First-principles data

Calculations on trigonal Te (space group P3221) (+3.6% uniaxial strain along [0001]) with SevenNet-l3i5+D3(BJ) (machine-learned potential) (remark: doubtful: it relaxed to a cell whose proportions differ from the given one's by over 8%) yield an E_strain of 0.327 meV/atom and a uniaxial stress (+ tensile, − compressive) of 0.103 GPa. Calculations on orthorhombic RuCoNi3Al5 (space group Amm2, no. 38) (+3% strain applied along the [010] axis) with PET-OMat-S (machine-learned potential) yield an E_strain of 6.873 meV/atom and a uniaxial stress (+ tensile, − compressive) of 5.955 GPa. With Stillinger-Weber (force field), we obtain for 4H-ZnS (space group P63mc) (+1.6% biaxial strain in the (0001) plane, other dimensions held) an E_strain of 4.909 meV/atom and an average in-plane stress (σxx + σyy)/2 (tensile > 0) of 2.395 GPa. With MACE-MPA-0 (machine-learned potential), we obtain for a freestanding sheet of Nb2Se2STe (+2% in-plane uniaxial strain perpendicular to the shortest lattice vector, other dimensions fixed) an E_strain of 3.330 meV/atom and a uniaxial membrane stress (negative in compression) of 1.515 N/m. Calculations on trigonal Fe2Co3Ni (space group P3m1, no. 156) ((11-20) biaxial strain, ε = +3%) with EAM (force field) yield an E_strain of 16.60 meV/atom and an average in-plane stress (σxx + σyy)/2 (tensile > 0) of 7.492 GPa. With PET-MAD-S 1.6 (machine-learned potential), we obtain for orthorhombic LiYAgP2 (space group Pmmm, no. 47) (under uniaxial strain of +2% in the [010] direction, other dimensions fixed) (remark: doubtful: it relaxed to a cell whose proportions differ from the given one's by over 8%) an E_strain of 3.269 meV/atom and a uniaxial stress (+ tensile, − compressive) of 2.865 GPa. With MEAM (force field), we obtain for trigonal Co3Cu2 (space group P3m1, no. 156) ((0001) biaxial strain, ε = +1%) an E_strain of 2.176 meV/atom and an average in-plane stress (σxx + σyy)/2 (tensile > 0) of 2.981 GPa. Calculations on monoclinic Sc3AlN4 (space group P21/m, no. 11) ((001) biaxial strain, ε = -2.4%) with DFT-PBEsol yield an E_strain of 20.93 meV/atom and an average in-plane stress (σxx + σyy)/2 (tensile > 0) of -13.56 GPa. Calculations on C16 Zr2Ni (under uniaxial strain of -4.5% in the [100] direction, other dimensions fixed) with PET-MAD-S 1.6 (machine-learned potential) yield an E_strain of 17.14 meV/atom and a uniaxial stress (+ tensile, − compressive) of -6.893 GPa. With AM05, we obtain for orthorhombic CaMgAsI (space group Pmm2, no. 25) (+3% equibiaxial strain in (001), other strain components zero) an E_strain of 10.45 meV/atom and an average in-plane stress (σxx + σyy)/2 (tensile > 0) of 1.485 GPa. With PET-MAD-S 1.6 (machine-learned potential), we obtain for Hf2N (space group P42/mnm) (+0.75% biaxial strain in the (001) plane) an E_strain of 2.098 meV/atom and an average in-plane stress (σxx + σyy)/2 (tensile > 0) of 2.905 GPa. With PET-OMAD-S (machine-learned potential), we obtain for 8H-SiC (-1% strain applied along the [1-100] axis) an E_strain of 1.371 meV/atom and a uniaxial stress (+ tensile, − compressive) of -4.316 GPa. Calculations on orthorhombic HfGeSi2O8 (space group Pmmm, no. 47) (+3.6% strain applied along the [100] axis) with PET-OMAD-S (machine-learned potential) yield an E_strain of 13.91 meV/atom and a uniaxial stress (+ tensile, − compressive) of 12.96 GPa. With DFT-PBEsol, we obtain for tetragonal SnSi4Ge5 (space group I-4m2, no. 119) (under uniaxial strain of +1% in the [110] direction, other dimensions fixed) an E_strain of 0.785 meV/atom and a uniaxial stress (+ tensile, − compressive) of 1.229 GPa. With MACE-MPA-0 (machine-learned potential), we obtain for tetragonal ZrTiN2 (space group P4/mmm, no. 123) ((001) biaxial strain, ε = +1.2%) an E_strain of 5.153 meV/atom and an average in-plane stress (σxx + σyy)/2 (tensile > 0) of 6.033 GPa. Calculations on monoclinic Ru2GeSi (space group P21, no. 4) ((001) biaxial strain, ε = -2%) with DFT-PBEsol yield an E_strain of 9.954 meV/atom and an average in-plane stress (σxx + σyy)/2 (tensile > 0) of -6.034 GPa. Calculations on tetragonal TeSe (space group P4/mmm, no. 123) (under uniaxial strain of -2.25% in the [110] direction, other dimensions fixed) with PBEsol+SOC (remark: doubtful) yield an E_strain of 5.401 meV/atom. With Stillinger-Weber (force field), we obtain for orthorhombic Cd2ZnSTe2 (space group Imm2, no. 44) ((001) biaxial strain, ε = +2%) an E_strain of 4.750 meV/atom and an average in-plane stress (σxx + σyy)/2 (tensile > 0) of 1.338 GPa. Calculations on a sheet of Ge2SSe (+2% biaxial strain in its plane) with DFT-PBEsol yield an E_strain of 5.487 meV/atom and a mean in-plane stress (σxx + σyy)/2 (negative in compression) of 1.218 N/m. With DFT-PBE, we obtain for Ba3ZrTi2O9 (space group Amm2) (-3% uniaxial strain along [100]) an E_strain of 7.207 meV/atom and a uniaxial stress (+ tensile, − compressive) of -5.240 GPa. With PET-OMat-S (machine-learned potential), we obtain for a freestanding sheet of WMoSe4 (+2.4% uniaxial strain along the shortest lattice vector, other dimensions fixed) an E_strain of 5.500 meV/atom and a uniaxial membrane stress (negative in compression) of 2.250 N/m. With DFT-PBEsol, we obtain for MgO ((111) biaxial strain, ε = +1.5%) an E_strain of 4.716 meV/atom and an average in-plane stress (σxx + σyy)/2 (tensile > 0) of 5.589 GPa. With PET-OMat-S (machine-learned potential), we obtain for LaHg2 (space group P6/mmm) (-3% biaxial strain in the (0001) plane, other dimensions held) an E_strain of 24.20 meV/atom and an average in-plane stress (σxx + σyy)/2 (tensile > 0) of -5.211 GPa. With PET-OMat-S (machine-learned potential), we obtain for In2Cu (space group Fm-3m) (+1.6% uniaxial strain along [001], other dimensions held) an E_strain of 1.420 meV/atom and a uniaxial stress (+ tensile, − compressive) of 1.286 GPa. Calculations on MgSnO2 (space group P21/m) (+1% uniaxial strain along [010]) with MACE-MPA-0 (machine-learned potential) yield an E_strain of 0.217 meV/atom and a uniaxial stress (+ tensile, − compressive) of 0.419 GPa. Calculations on β-Si3N4 (space group P63/m, no. 176) ((0001) biaxial strain, ε = +1%) with GFN1-xTB (tight binding) yield an E_strain of 2.879 meV/atom and an average in-plane stress (σxx + σyy)/2 (tensile > 0) of 4.032 GPa. Calculations on monoclinic GeSi2 (space group C2/c, no. 15) ((001) biaxial strain, ε = -3.6%) with Tersoff (force field) yield an E_strain of 36.20 meV/atom and an average in-plane stress (σxx + σyy)/2 (tensile > 0) of -8.021 GPa. With PET-OMat-S (machine-learned potential), we obtain for MoSiC2 (space group P63mc) (+1% uniaxial strain along [0001]) an E_strain of 1.108 meV/atom and a uniaxial stress (+ tensile, − compressive) of 3.159 GPa. Calculations on trigonal MgZn3S4 (space group P3m1, no. 156) ((0001) biaxial strain, ε = -1.5%) with PET-OMat-S (machine-learned potential) yield an E_strain of 4.073 meV/atom and an average in-plane stress (σxx + σyy)/2 (tensile > 0) of -2.107 GPa. With PET-OMat-S (machine-learned potential), we obtain for orthorhombic WMoIrAg (space group Pmm2, no. 25) (+0.8% strain applied along the [100] axis) an E_strain of 1.154 meV/atom and a uniaxial stress (+ tensile, − compressive) of 2.857 GPa. With PET-OMat-S (machine-learned potential), we obtain for brunogeierite (GeFe2O4) ((111) biaxial strain, ε = +0.75%) an E_strain of 0.959 meV/atom and an average in-plane stress (σxx + σyy)/2 (tensile > 0) of 1.815 GPa. With MACE-MPA-0 (machine-learned potential), we obtain for tetragonal WMoGeSi3 (space group P4mm, no. 99) ((001) biaxial strain, ε = -1%) an E_strain of 5.160 meV/atom and an average in-plane stress (σxx + σyy)/2 (tensile > 0) of -6.078 GPa.